Simulation summary

- Y2Al2Ge2C (space group I4/mmm): DFT (r2SCAN) elastic constant (C11) 181 GPa, elastic constant (C12) 87.4 GPa, elastic constant (C13) 36.1 GPa, elastic constant (C33) 184 GPa, elastic constant (C44) 59.5 GPa, elastic constant (C66) 110 GPa
- α-iron(II) sulfate: hybrid DFT (HSE06) computed least direct gap 4.23 eV
- Ti3Ga7 (space group C2/m, #12): DFT (r2SCAN) interband ε2 (3 eV) 18, interband ε2 (5 eV) 17
- YPt2Zn3 (space group Immm): DFT (r2SCAN) mean Bader charge (Y) 1.79 e, mean Bader charge (Pt) -1.34 e, mean Bader charge (Zn) 0.30 e
- neodymium disulfide (NdS2) (space group P4/nmm, #129): DFT (r2SCAN) permittivity at 633 nm (ε1) 0.75, permittivity at 633 nm (ε2) 1.5
- MnGaAlO4 (space group Cmcm, #63): r²SCAN+U mean Bader charge (Mn) 1.57 e, mean Bader charge (Ga) 1.90 e, mean Bader charge (Al) 2.55 e, mean Bader charge (O) -1.50 e
- Cs3LiHg2F9 (space group P-3m1, #164): hybrid DFT (HSE06) computed gap of one spin 4.49 eV
- Hf2Pt2AlBi (space group I-42d, #122): DFT (r2SCAN) mean Bader basin volume (Hf) 14.9 Å³, mean Bader basin volume (Pt) 30.8 Å³, mean Bader basin volume (Al) 8.7 Å³, mean Bader basin volume (Bi) 26.5 Å³
- KAgPO4 (space group Pna21): hybrid DFT (HSE06) computed band gap 1.71 eV
- VNi3Zn2 (space group P4/mmm, #123): DFT (r2SCAN) quadrupole coupling size (Zn) 4.02 MHz, highest NQR line (Zn) 1.21 MHz
- Hf3Re2Zn (space group P4/mmm, #123): DFT (r2SCAN) energy of formation -0.38 eV per atom
- Hf3Mn2Zn (space group P4/mmm, #123): r²SCAN with spin–orbit coupling magnetic anisotropy constant -9.27 MJ/m³, magnetic anisotropy energy -3.1 meV per magnetic atom, spin magnetisation 0.40 T